DFT results

formula, system, method, remark, log10 of the ratio of the uptake rate on Ru(0001) to that on SiO₂ at 150 °C, log10 of the ratio of the uptake rate on Ru(0001) to that on SiO₂ at 250 °C, log10 of the ratio of the uptake rate on Ru(0001) to that on SiO₂ at 350 °C
clean ruthenium (0001) versus OH-terminated amorphous SiO₂ (4.1 OH/nm²), "initial uptake of (diisopropylamino)silane after the inhibitor aniline (100 Pa; a layer with a one-molecule gap in each cell wherever it stays), precursor pressure of 10 Pa", transition-state theory on optB88-vdW//r2SCAN+rVV10 (no better than guessing on published processes), "r2SCAN+rVV10 missed its lab check on sticking probabilities; first steps on ideal surfaces, not a film's selectivity; one patch of a glass that a learned potential made; the reference surface relaxed to a lower form; the slab has a lower form; this approach missed its lab check on selectivity; uptake on Ru(0001) may be too high", 0.0, 0.0, 0.1